First-principles data

With PBE+U, we obtain for Na2La2Cr3O10 (No. 71) a mean atomic volume of 12.1 Å^3/atom.

Calculations on SnGe2SiO8 (Pmmm) with PBE yield a calculated min. direct gap of 1.357 eV.